Simulation summary

## gaseous BCl2(SMe), name: dichloro(methanethiolato)borane
B2GP-PLYP-D3(BJ)//ωB97X-D3(BJ) results
remark: not checked against measurements
IP_vert: 9.87 eV
adiabatic IP: 9.52 eV
AEA: 0.10 eV
vertical electron detachment energy of the anion: 1.57 eV

## gaseous RuO2Br2, name: dibromodioxoruthenium
ωB97M-V//ωB97X-D3(BJ) results
remark: not checked against measurements; unsure, as CCSD(T) disagrees
IP_vert: 10.31 eV
electron affinity at the fixed neutral geometry: 3.15 eV
vertical electron detachment energy of the anion: 3.83 eV

## gaseous Sn(SMe)4, name: tetrakis(methanethiolato)tin
r2SCAN-D4//ωB97X-D3(BJ) results
remark: not checked against measurements
IP_vert: 8.06 eV
adiabatic IP: 7.86 eV
AEA: 1.30 eV
vertical electron detachment energy of the anion: 2.24 eV

## gaseous CoCl2, name: cobalt dichloride
PBE0-D3(BJ)//ωB97X-D3(BJ) results
remark: not checked against measurements
IP_vert: 10.46 eV
adiabatic IP: 10.39 eV
electron affinity at the fixed neutral geometry: 2.38 eV
AEA: 2.42 eV
vertical electron detachment energy of the anion: 2.62 eV

## gaseous PbMe2, name: dimethyllead
CCSD(T)//ωB97X-D3(BJ) results
remark: not checked against measurements
IP_vert: 8.06 eV
adiabatic IP: 7.77 eV
electron affinity at the fixed neutral geometry: 0.58 eV
AEA: 0.68 eV
vertical electron detachment energy of the anion: 0.69 eV

## gaseous ZrCl(NMe2)2, name: chlorobis(dimethylamido)zirconium
ωB97M-V//ωB97X-D3(BJ) results
remark: not checked against measurements
IP_vert: 6.02 eV
adiabatic IP: 5.94 eV
electron affinity at the fixed neutral geometry: 0.26 eV
AEA: 0.40 eV
vertical electron detachment energy of the anion: 0.47 eV

## gaseous YHCl2, name: dichlorohydridoyttrium
B2GP-PLYP-D3(BJ)//ωB97X-D3(BJ) results
remark: not checked against measurements
IP_vert: 10.08 eV
adiabatic IP: 9.29 eV
electron affinity at the fixed neutral geometry: 1.13 eV
AEA: 1.28 eV
vertical electron detachment energy of the anion: 1.43 eV

## gaseous IrCp(C4H6), name: (butadiene)(cyclopentadienyl)iridium
B2GP-PLYP-D3(BJ)//ωB97X-D3(BJ) results
remark: not checked against measurements
IP_vert: 7.34 eV
adiabatic IP: 6.86 eV

## gaseous ReBr3, name: rhenium tribromide
r2SCAN-D4//ωB97X-D3(BJ) results
remark: not checked against measurements
IP_vert: 8.26 eV
adiabatic IP: 7.77 eV
electron affinity at the fixed neutral geometry: 2.37 eV
AEA: 2.35 eV
vertical electron detachment energy of the anion: 2.79 eV

## gaseous CH3I, name: iodomethane
B2GP-PLYP-D3(BJ)//ωB97X-D3(BJ) results
IP_vert: 9.38 eV
adiabatic IP: 9.31 eV

## gaseous SiEt(NMe2)3, name: tris(dimethylamino)(ethyl)silane
PBE0-D3(BJ)//ωB97X-D3(BJ) results
remark: not checked against measurements
IP_vert: 7.23 eV
adiabatic IP: 6.92 eV

## gaseous Ga(OMe), name: methoxogallium
PBE0-D3(BJ)//ωB97X-D3(BJ) results
remark: not checked against measurements
IP_vert: 9.19 eV
adiabatic IP: 8.85 eV

## gaseous HfCl3, name: hafnium trichloride
ωB97M-V//ωB97X-D3(BJ) results
remark: not checked against measurements
IP_vert: 8.03 eV
adiabatic IP: 7.78 eV
electron affinity at the fixed neutral geometry: 1.30 eV
AEA: 1.34 eV
vertical electron detachment energy of the anion: 1.44 eV

## gaseous Ta(NtBu)(OH), name: (tert-butylimido)(hydroxo)tantalum
ωB97M-V//ωB97X-D3(BJ) results
remark: not checked against measurements; spin-contaminated
IP_vert: 6.83 eV
adiabatic IP: 6.71 eV
electron affinity at the fixed neutral geometry: 0.64 eV
AEA: 0.96 eV
vertical electron detachment energy of the anion: 1.40 eV

## gaseous GaHI, name: hydridoiodogallium
r2SCAN-D4//ωB97X-D3(BJ) results
remark: not checked against measurements
IP_vert: 8.22 eV
adiabatic IP: 7.31 eV
AEA: 2.05 eV

## gaseous Cl2O, name: dichlorine monoxide
B2GP-PLYP-D3(BJ)//ωB97X-D3(BJ) results
remark: not checked against measurements
IP_vert: 10.87 eV
electron affinity at the fixed neutral geometry: 1.07 eV
electron affinity (adiabatic, anion much stretched): 2.53 eV
VDE of the anion (substantial bond elongation): 3.84 eV